First-principles data

Calculations on TaAu5 (P4/mmm) with PET-OMAD-S (machine-learned potential) (remark: without LO-TO splitting) yield a highest-frequency Γ mode without LO–TO splitting of 165 cm⁻¹. Calculations on a neutral As-on-P antisite defect (As_P) (site 2 of 2) in orthorhombic In₆P₂AsSb₃ (Pmm2) (24-atom cell, from the pure elements) with PBEsol yield an E_form of -0.06 eV. Calculations on a neutral Ta-on-Hf antisite defect (Ta_Hf) in a sheet of TaZrHfSe₆ (36-atom cell) with r²SCAN yield an electronic DOS in a window of about ±0.4 eV centered on the Fermi energy of 0.344 states/eV per atom. With r²SCAN, we obtain for substitutional Cd on the Ge site (Cd_Ge) in β-molybdenum digermanide (I4/mmm) (10% Cd) an electronic DOS in a window of about ±0.4 eV centered on the Fermi energy of 0.382 states/eV per atom. Calculations on a (110)-oriented surface of tetragonal InNb₈ (I4/mmm) (20.8 Å film) with HSE06 yield a calculated energy gap of 0.00 eV. With vdW-DF2, we obtain for a neutral vacancy on the Mg sublattice (V_Mg) (site 3 of 3) in tetragonal Cu₄RhMg₅ (P4/mmm) (40-atom cell, from the pure elements) (remark: doubtful: it includes the strain energy of another functional's geometry) an E_form of 1.78 eV. With PBEsol, we obtain for substitutional Pt on the Ru site (Pt_Ru) in tetragonal Al₃Ru₂ (I4/mmm) (1 in 10) a substitutional energy of -0.91 eV. Calculations on a neutral Pt-on-Zn antisite defect (Pt_Zn) (5-fold site) in tetragonal Ga₄Zn₃PtSr₂ (P4̄m2) (30-atom cell) with BEEF-vdW yield an electronic DOS in a window of about ±0.4 eV centered on the Fermi energy of 0.438 states/eV per atom. With vdW-DF2, we obtain for a (110)-oriented surface of tetragonal Ni₃Co (P4/mmm) (3.5 Å film) an electronic DOS in a window of about ±0.2 eV centered on the Fermi energy of 1.514 states/eV per atom, an electron spin polarization in an energy window around EF of -78.23 % and a largest on-site spin moment of 1.865 μB. Calculations on a neutral Ga-on-Rh antisite defect (Ga_Rh) (next to 4 Ga and 8 Rh) in tetragonal GaRh₆Cr (P4/mmm) (32-atom cell) with rMS-RPBEl yield an electronic DOS in a window of about ±0.4 eV centered on the Fermi energy of 0.878 states/eV per atom, an electron spin polarization in an energy window around EF of 15.88 %, a cell spin magnetic moment of 4.635 μB and a largest on-site spin moment of 2.030 μB. Calculations on triclinic Mo₄Sc₄B₅C (P1) with HSE06 yield a formation energy per atom of -0.29 eV/atom. With PBEsol, we obtain for substitutional Cd on the In site (Cd_In) (6-fold site) in hexagonal Sn₃In₇ (P6₃mc) (1 in 28) an electronic DOS in a window of about ±0.4 eV centered on the Fermi energy of 0.511 states/eV per atom.